Simulation summary

- Si0.5Ge0.5(100), with OH on each dimer's Si and H on its Ge, on alternate sides of the row, band of the Si-O stretch of OH bonded to Si (mixed with the bend of OH bonded to Si; motion of the slab's own bonds; the higher in wavenumber of 2 such; 2 modes per cell) at the reacting site before the step O-H* + SiMe3(NMe2) → O-SiMe3* + HNMe2, 1.2 nm² cell: rev-vdW-DF2 (remark: one random arrangement of the alloy) avg. bond length (stretching bonds) 1.677 Å